DFT results

Within r2SCAN meta-GGA, the (Cu_Ti–v_Ti) defect complex in α-Ti [P63/mmc] (at the energy minimum of the migration path) is found to have a local moment of the impurity atom of 0.0 μB and a change in total magnetic moment due to the defect of 0.5 μB.
The point defect W_Co in Co [Fm-3m] was studied in DFT (PBEsol), where its local moment of the impurity atom equals -0.4 μB and its change in total magnetic moment due to the defect equals -6.5 μB.
The point defect F_i in fcc Ni (at the energy minimum of the migration path) was studied in DFT (PBEsol), where its local moment of the impurity atom equals 0.1 μB and its change in total magnetic moment due to the defect equals 0.3 μB.
Ti on Au's site next to a vacancy of Au in Au [Fm-3m] (in the lowest form on its migration path) was studied in RPBE, where its local moment of the impurity atom equals 0.0 μB and its change in total magnetic moment due to the defect equals 0.0 μB.